First-principles data

reaction MoH2(cyclo[CCHCHCHCH])(Cp)* → MoH2(Cp)* + cyclo[CCHCHCHCH]* on Mo/Si-terminated tetragonal MoSi2(110) by RPBE//rev-vdW-DF2 (remark: an adsorbate's ring lies on the surface, and has nearly left its metal) → activation barrier from the adsorbed reactant 1.54 eV
loss of Cl from Al(CH3CH(CH2)CH3)Cl* forming Al(CH3CH(CH2)CH3)* and Cl* over NiAl(100) (Al-terminated) by optB88-vdW//rev-vdW-DF2 (remark: the same calculation in rev-vdW-DF2 missed its lab check) → activation barrier from the adsorbed reactant 0.08 eV
the reaction cyclo[C(CCH3)CHCHCHCH]* → cyclo[C(CCH2)CHCHCHCH]* + H* on Co/Si-terminated CoSi2(110) by r2SCAN+rVV10//rev-vdW-DF2 (remark: the same calculation in rev-vdW-DF2 missed its lab check; the surface itself rearranges) → activation barrier from the adsorbed reactant 0.79 eV
*MoOCl4 → *MoOCl3 + *Cl on Mo(321) predosed with aluminum to 5.4 atoms nm⁻², surface cell area 1.11 nm² by r2SCAN+rVV10//rev-vdW-DF2 (remark: the same calculation in rev-vdW-DF2 missed its lab check on clean surfaces' barriers; an adsorbed state may be short-lived; it may split as it lands) → activation barrier from the adsorbed reactant 0.01 eV